C₁₁H₁₆O₂ in #4 by r2SCAN+rVV10 shifted to the HSE06 gap -> n(0) 1.64, optical dielectric constant 2.69, 589 nm refractive index 1.66, static electronic birefringence 0.037, double refraction for 589 nm light 0.036, Abbe value 47
Al1 B8 Ni9 in #63 by DFT (r2SCAN) -> stiffness coefficient c44 108 GPa, stiffness coefficient c55 104 GPa, stiffness coefficient c66 86.3 GPa
Co1 Mg4 Y1 in #51 by DFT (r2SCAN) -> n(Y 4d) per atom summed over filled states 2.6, DOS-weighted average of E − E_F over occupied Y 4d states -1.26 eV, n(Co 3d) per atom summed over filled states 8.1, DOS-weighted average of E − E_F over occupied Co 3d states -1.74 eV
Ag3 Ba4 Te1 in #6 by DFT (r2SCAN) -> total magnetic moment per atom 0.1 Bohr magnetons per atom
Ba1 La4 Mn5 O15 in #12 by r2SCAN+U -> crystallographic density D_x 6.71 g/cc
Lu4AsS3 in I4/mmm by DFT (r2SCAN) -> L* value 69, CIE a* 29, CIELAB yellow-blue coordinate b* 47, C* value in CIELAB color space 56
C₅H₁₁IN₂OS in #2 by r2SCAN+rVV10 -> dE_g/dP 1.6 meV/GPa, computed band-gap deformation potential dE_g/d ln V -0.02 eV, computed volume deformation potential of the minimum direct band gap -0.02 eV, bulk modulus B 10.9 GPa
Nb2VRu in P4/mmm by DFT (r2SCAN) -> intensity reflection coefficient at 450 nm 58 %, intensity reflection coefficient at 550 nm 65 %, intensity reflection coefficient at 633 nm 66 %, intensity reflection coefficient at 650 nm 66 %
CrRuZn in I4mm by DFT (r2SCAN) -> Cr 3d contribution to N(E_F) in states per eV per Cr atom 0.49, Ru 4d contribution to N(E_F) in states per eV per Ru atom 0.41, Zn 3d contribution to N(E_F) in states per eV per Zn atom 0.007
Ta4MoOSe9 in R3m by r2SCAN+rVV10 -> average Bader volume per Ta atom 13.6 Å³, average Bader volume per Mo atom 14.1 Å³, average Bader volume per O atom 14.6 Å³, average Bader volume per Se atom 25.3 Å³
MgHfIrGa in F-43m by DFT (r2SCAN) -> density of states at the Fermi level with spin-orbit coupling 0.39 per eV per atom
Cs1 H3 Mg1 in #166 by hybrid DFT (HSE06) -> computed smallest direct gap 4.27 eV, computed energy gap including spin-orbit interaction 3.67 eV
Ca2 Ge4 Pt1 Rh3 in #115 by DFT (r2SCAN) -> absorption cross section per unit volume of a small sphere in water from 400 to 700 nm 27 μm²/μm³, absorption cross section per unit volume of a small sphere in water from 700 to 1350 nm 4.6 μm²/μm³
Fe1 Mn2 Rh9 in #123 by DFT (r2SCAN) -> shortest Fe–Rh distance 2.66 Å, d_NN(Rh–Rh) 2.66 Å, shortest Mn–Rh distance 2.68 Å
C₁₆H₁₄N₂S₃ in #2 by r2SCAN+rVV10 -> computed smallest direct gap 3.50 eV
Au1 Ca2 Cu3 Ge4 in #115 by DFT (r2SCAN) -> intensity reflection coefficient at 450 nm 33 %, intensity reflection coefficient at 550 nm 56 %, intensity reflection coefficient at 633 nm 70 %, intensity reflection coefficient at 650 nm 71 %